First-principles data

1. CaMg2Rh (space group Pnma), (010) surface, 7.8 Å slab: optPBE-vdW density of states within about 0.2 eV of the Fermi level 0.501 states/eV per atom
2. NaIn2GaI4 (space group P2/m), point defect v_I^0 (next to 1 Ga, 3 In and 2 Na), 32-atom host supercell: DFT-HSE06 (remark: doubtful: a hybrid seldom loses a moment, so this one has probably kept a false state from its start) theoretical widest gap near the Fermi level 1.318 eV, theoretical gap between filled and empty levels 0.000 eV, net spin moment of the cell 0.000 μB, largest spin moment on one atom 0.000 μB
3. LuScS2Br2, point defect Lu_Sc^0 in a sheet, 36-atom host supercell: r2SCAN+D3(BJ) (remark: doubtful) electron affinity 4.34 eV
4. Zr8Au (space group I4/mmm): r2SCAN+SOC (remark: doubtful: it includes the strain energy of another functional's geometry) energy of formation -0.09 eV per atom
5. NbSiSb (space group P4/nmm): DFT-PBEsol (remark: without LO-TO splitting) top optical phonon 377 cm⁻¹
6. Ti5ZnGa2 (space group I4/mmm), (100) surface, 9.9 Å slab: DFT-HSE06 work function 3.99 eV
7. ZrMnCu4 (space group F-43m): DFT (LDA) elastic constant C44 66.96 GPa, highest zone-centre vibration of the computed cell 360.9 cm⁻¹, largest spin moment on one atom 3.325 μB, magnetocrystalline anisotropy (positive for an easy axis) 0.000 meV/atom, magnetocrystalline anisotropy per volume (positive for an easy axis) 0.000 MJ/m³, orbital moment of the most magnetic element 0.036 μB
8. CaRuC (space group P4/nmm): DFT-PBEsol density of states within about 0.4 eV of the Fermi level 0.465 states/eV per atom, shear modulus (Hill average) 39.14 GPa, Young's modulus (Hill average) 95.76 GPa, elastic constant C13 17.23 GPa, elastic constant C33 64.91 GPa, elastic constant C44 16.32 GPa